First-principles data

Within rSCAN, triclinic Al2Cu2S2TeSe (P1, no. 1) (remark: doubtful: it includes the strain energy of another functional's geometry) is found to have a mixing energy relative to CuAlSTe and CuAlSSe in the Cc structure of 8.957 meV atom⁻¹.